Simulation summary

Compound & Case & Method & Remark & ¹⁷O NMR quadrupolar coupling parameter C_Q [MHz] \\
\hline
amorphous InGaZnO4 generated with a cooling rate of 270 K/ps & O atom (bonded to 1 In, 2 Ga and 1 Zn at 1.91 to 2.23 Å), defect-free, quenched sample 7 & HSE06 on r2SCAN geometries & such values missed their lab check; a learned potential made the glass & -2.09 \\